DFT results

MACE-MPA-0+D3(BJ) (machine-learned potential) run on YSiTe3 (space group P-31m), sheet, 1 layer finished: formation energy = -0.63 eV/atom
r2SCAN+D4 run on Ca2AuN (space group Cmcm) (remark: doubtful: it includes the strain energy of another functional's geometry) finished: formation energy = -0.93 eV/atom
optB88-vdW run on ZrCaLi2As4 (space group P4mm) (remark: doubtful: it includes the strain energy of another functional's geometry) finished: formation energy = -0.84 eV/atom
HSE06+D3(BJ) run on Ga8Te3Se5 (space group P3m1) (remark: doubtful: it includes the strain energy of another functional's geometry) finished: formation energy = -0.53 eV/atom
BEEF-vdW run on W4Mo2C3 (space group Cm) (remark: doubtful: it includes the strain energy of another functional's geometry) finished: formation energy = -0.07 eV/atom
PBEsol run on GaZnMn2 (space group Fm-3m) finished: formation energy = -0.01 eV/atom
PET-OMat-S (machine-learned potential) run on Ba2PN3 (space group Cmcm) finished: formation energy = -0.85 eV/atom
r2SCAN-L run on Y3Li (space group P63/mmc) (remark: doubtful: it includes the strain energy of another functional's geometry) finished: formation energy = 0.20 eV/atom
HSE06 run on AgAu2RhSc4 (space group R-3m) (remark: doubtful: it includes the strain energy of another functional's geometry) finished: formation energy = -0.79 eV/atom
PBEsol run on Zn4BeS3Te2 (space group R3m) finished: formation energy = -0.56 eV/atom
r2SCAN-L run on MgZnSi2O6 (space group C2/c) (remark: doubtful: it includes the strain energy of another functional's geometry) finished: formation energy = -2.65 eV/atom
PBEsol run on Ni4Zr3As2Sb2 (space group I-42m) finished: formation energy = -0.70 eV/atom
HSE06 run on NbTa3O8F4 (space group Pmm2) finished: formation energy = -3.11 eV/atom
HSE06+D3(BJ) run on PVS4 (space group C2/m) (remark: doubtful: it includes the strain energy of another functional's geometry) finished: formation energy = -0.72 eV/atom
MACE-MPA-0 (machine-learned potential) run on Mo3W3Ir4Ni2 (space group Imm2) finished: formation energy = -0.06 eV/atom
r2SCAN+rVV10 run on NiTiHfSi2 (space group I-4m2) finished: formation energy = -0.55 eV/atom
PET-MAD-S 1.6 (machine-learned potential) run on VW7Mo4Pd4 (space group I4mm) finished: formation energy = 0.01 eV/atom
HSE06+D3(BJ) run on Ni5AsTe2 (space group I4/mmm), two-dimensional crystal, 1 ML (remark: doubtful: it includes the strain energy of another functional's geometry) finished: formation energy = -0.15 eV/atom
PBEsol run on ZrHfB4 (space group P6/mmm) finished: formation energy = -1.08 eV/atom
PBEsol run on Al3PtCo2 (space group P4/mmm) finished: formation energy = -0.72 eV/atom
r2SCAN+D3(BJ)+SOC run on AlRh2Mo (space group P4/mmm) finished: formation energy = -0.66 eV/atom
r2SCAN+rVV10 run on Ni6YGe6 (space group P6/mmm) (remark: doubtful: it includes the strain energy of another functional's geometry) finished: formation energy = -0.38 eV/atom
PBEsol run on SnAu3Sc4 (space group R-3m) finished: formation energy = -0.78 eV/atom
SCAN+rVV10 run on CaMgMo2O8 (space group P422) finished: formation energy = -2.63 eV/atom